DFT results

formula	symmetry	system	theory	remark	result
GeSb2SeTe3	-	neutral Te vacancy (next to 3 Ge and 3 Sb) in a sheet, 28-atom cell	r²SCAN	doubtful	ionization energy 5.99 eV
ZnSiCS	R3m	N substituting for C, 1 in 7	PET-OMAD-S (machine-learned potential)	-	substitution energy -2.25 eV
CrSi2	P6422	(0001) surface, 12.6 Å film	PET-OMAD-S+D3(BJ) (machine-learned potential)	-	surface energy 2.78 J/m²
trigonal In2GaAs3(11-20) surface	No. 156	6.3 Å film	HSEsol	-	ionization energy 5.39 eV
tetragonal Ag4TiS4(100) surface	No. 121	5.9 Å film	GGA-PBEsol	-	mean distance to the nearest neighbour 2.343 Å; distance between the film's outermost nuclei 6.508 Å; shortest distance between two atoms 2.261 Å
monoclinic ordered Sn0.5Ge0.5Se2	No. 12	2D form, 1 layer	PBE+D3(BJ)	-	ionization energy 5.72 eV
monoclinic InGaAl2Sb4	No. 8	-	GGA-PBEsol	-	formation energy -0.09 eV per atom
rhombohedral Sc3BIn	No. 166	C incorporated on the B sublattice, 1 in 7	GGA-PBEsol	doubtful	density of states within about 0.4 eV of the Fermi level 0.764 states/eV per atom
monoclinic SnPtSSe3	No. 6	2D form, 2 layers	GGA-PBEsol	doubtful	electron affinity 4.52 eV
Au3CuSn4	C2/m	(100) surface, 10.8 Å film	GGA-PBEsol	-	surface energy 1.02 J/m²
monoclinic ordered Ga0.75Al0.25N(010) surface	No. 8	4.7 Å film	r²SCAN	-	ionization energy 5.75 eV
Co	Fm-3m	(001) surface, 14.1 Å film	GGA-PBE	-	mean distance to the nearest neighbour 2.459 Å; distance between the film's outermost nuclei 12.22 Å; shortest distance between two atoms 2.437 Å
Ti2SiGe	P-6m2	-	revPBE	-	calculated band gap 0.00 eV
Sn3SSe3Te2	-	As substituting for Se (site 3 of 3) in a sheet, 16.7% As	r²SCAN	-	height between the outermost atoms 3.527 Å; mean distance from the doped site to its 3 nearest neighbours 2.693 Å; change in area per atom -1.894 %
CuPt-ordered GaP0.5As0.5(11-20) surface	-	9.8 Å film	GGA-PBE	-	electron affinity 4.18 eV
cubic FeIr3(111) surface	No. 221	8.7 Å film	GGA-PBEsol	doubtful	surface energy 2.76 J/m²
trigonal ordered In0.5Ga0.5Sb(11-20) surface	No. 156	6.7 Å film	GGA-PBE	-	electron affinity 4.22 eV
HfZrCO	R3m	-	MACE-MPA-0 (machine-learned potential)	-	bulk modulus 216 GPa
aragonite-type lanthanum orthoborate(010) surface	-	10.2 Å film	PBE+D3	-	calculated smallest direct gap 3.859 eV
tetragonal In2AlAs3	No. 119	neutral interstitial Al, 30-atom cell	r²SCAN	-	largest shift of a host atom 0.228 Å
monoclinic scandium orthotantalate (ScTaO4)	No. 4	-	MACE-MPA-0 (machine-learned potential)	-	elastic Debye temperature 536.8 K
orthorhombic AlGaPAs(010) surface	No. 26	20.4 Å film	HSE06@PBE	-	ionization energy 5.55 eV
orthorhombic MgCdPbO4	No. 74	-	LDA	-	energy of mixing from Cd2PbO4 and Mg2PbO4 in the Fd-3m structure 31.77 meV/atom
monoclinic TaNbO5(010) surface	No. 11	5.7 Å film	r²SCAN+D3(BJ)-ATM	-	ionization energy 6.48 eV